When Ti2CoAl (space group R3m) is calculated with DFT (LDA), the D(E) averaged from about 0.2 eV below to about 0.2 eV above EF is 0.992 states/eV per atom, the mean Fermi velocity ⟨vF⟩ is 1.920 10⁵ m/s and the largest local spin magnetic moment μ_spin is 0.002 Bohr magnetons.